compound	symmetry	functional	remark	result
Co2 Ga1 Nb2 Sb1	I-42d, no. 122	DFT (PBEsol)	-	directional harmonic mean hole mass ⟨1/mh*⟩⁻¹ 0.506 m₀; modulus of rigidity (Hill average) 92.49 GPa; E_Hill 237.0 GPa; single-crystal elastic constant C11 322.4 GPa; single-crystal elastic constant C12 110.6 GPa; single-crystal elastic constant C13 110.0 GPa
Hf1 O7 Si2 Sr1	Cmcm, no. 63	DFT (PBEsol)	doubtful	directional harmonic mean hole mass ⟨1/mh*⟩⁻¹ 3.971 m₀
Br1 F2 Rb1	P6_3/mmc, no. 194	revTPSS	-	directional harmonic mean hole mass ⟨1/mh*⟩⁻¹ 3.083 m₀
Fr2TlIn3Cl6	Amm2	TASK	-	directional harmonic mean hole mass ⟨1/mh*⟩⁻¹ 0.887 m₀
In2GaAl3N6	P3m1	DFT (r2SCAN)	-	directional harmonic mean hole mass ⟨1/mh*⟩⁻¹ 0.708 m₀
Ag2 Li2 P2 Sr1	R-3m, no. 166	DFT (r2SCAN)	-	directional harmonic mean hole mass ⟨1/mh*⟩⁻¹ 0.303 m₀
ordered PtS1.75Te0.25	R3m, no. 160	M11-L	-	directional harmonic mean hole mass ⟨1/mh*⟩⁻¹ 1.229 m₀
BiTeF	P3m1	vdW-DF3-opt2	-	directional harmonic mean hole mass ⟨1/mh*⟩⁻¹ 0.438 m₀; modulus of rigidity (Hill average) 15.54 GPa; E_Hill 40.38 GPa; single-crystal elastic constant C11 93.43 GPa; single-crystal elastic constant C12 37.34 GPa
Ag2 Cs2 S3 Se1 Zr1	P1, no. 1	DFT (PBEsol)	doubtful	directional harmonic mean hole mass ⟨1/mh*⟩⁻¹ 0.859 m₀
Ga2Ge2TeS	P2/m	r2SCAN+rVV10	-	directional harmonic mean hole mass ⟨1/mh*⟩⁻¹ 0.248 m₀; modulus of rigidity (Hill average) 18.78 GPa; E_Hill 47.86 GPa; highest phonon frequency at q = 0 for the cell used in the calculation 312.2 cm⁻¹; enthalpy of mixing ΔH_mix from the R-3m end members GaGeTe and GaGeS 1.444 meV per atom; VRH Poisson's ratio 0.274
Ba2 Br2 Mg1 S2	I4/mmm, no. 139	DFT-LDA	-	directional harmonic mean hole mass ⟨1/mh*⟩⁻¹ 0.787 m₀
NaRb2TeF	P4/mmm	DFT-LDA	-	directional harmonic mean hole mass ⟨1/mh*⟩⁻¹ 0.491 m₀
Bi2 Hf1 O6 Sr1	R3, no. 146	r2SCAN+D3(BJ)	-	directional harmonic mean hole mass ⟨1/mh*⟩⁻¹ 3.051 m₀
Al1 Ca2 O6 Ta1	Fm-3m, no. 225	DFT-LDA	-	directional harmonic mean hole mass ⟨1/mh*⟩⁻¹ 1.095 m₀; highest phonon frequency at q = 0 for the cell used in the calculation 944.2 cm⁻¹
Ga3ScO6	R-3	DFT-LDA	-	directional harmonic mean hole mass ⟨1/mh*⟩⁻¹ 1.750 m₀
MgSiF6 (magnesium silicofluoride)	Fm-3m, no. 225	hybrid DFT (HSE06)	doubtful	directional harmonic mean hole mass ⟨1/mh*⟩⁻¹ 2.692 m₀
Lu1 Na1 Te2	R-3m, no. 166	DFT (PBEsol)	-	directional harmonic mean hole mass ⟨1/mh*⟩⁻¹ 0.281 m₀; modulus of rigidity (Hill average) 20.73 GPa; E_Hill 51.49 GPa; single-crystal elastic constant C11 71.07 GPa; single-crystal elastic constant C12 18.45 GPa
K3H2F	I4/mmm	MVS	-	directional harmonic mean hole mass ⟨1/mh*⟩⁻¹ 1.598 m₀
ZnCd3Se2Te2	Cmm2	DFT (r2SCAN)	-	directional harmonic mean hole mass ⟨1/mh*⟩⁻¹ 0.234 m₀
Ca4 F4 S1 Se1	C2/m, no. 12	DFT (r2SCAN)	doubtful	directional harmonic mean hole mass ⟨1/mh*⟩⁻¹ 1.038 m₀
Ba1 O6 Sb1 V1	P312, no. 149	PBEsol+U	-	directional harmonic mean hole mass ⟨1/mh*⟩⁻¹ 1.881 m₀
Ba4BiTe2I	I4/mmm	DFT (r2SCAN)	-	directional harmonic mean hole mass ⟨1/mh*⟩⁻¹ 0.388 m₀
Bi1 La1 Rb2 S4	P2/m, no. 10	vdW-DF3-opt1	-	directional harmonic mean hole mass ⟨1/mh*⟩⁻¹ 0.666 m₀
Cd1 Pb6 S7	I4/mmm, no. 139	r2SCAN-L	-	directional harmonic mean hole mass ⟨1/mh*⟩⁻¹ 0.270 m₀